{"formula": "Cs4Fe5Ge4Si3O24", "sg": "P-1", "xc": "r2SCAN+U", "remark": "the magnetic order is undecided", "maximum local moment m_max [μ_B]": 3.81, "spontaneous magnetization [T]": 0.00, "magnetic energy difference ΔE = E_other − EFM (lowest-energy other order) [meV per magnetic atom]": -94}